First-principles data

According to PET-MAD-S 1.6 (machine-learned potential), half-Heusler HfPtGe has a minimum optical phonon frequency ω_min at the Γ point (imaginary modes negative) of 166.6 1/cm.